When an O atom (bonded to 2 In and 2 Zn; 2.97 Å from the defect) at an O vacancy holding two H (charge 0; as two H on metals; the missing O was bonded to 1 In, 1 Ga and 1 Zn; nearest metals Ga at 1.8 Å, Zn at 2.2 Å, In at 2.3 Å, Zn at 2.8 Å and Ga at 3.6 Å) in a-InGaZnO₄ is calculated with LAK on r²SCAN geometries (remark: such values missed their lab check; a learned potential made the glass; includes a lasting rearrangement of the glass), the ¹⁷O QCC (C_Q) is -1.57 MHz.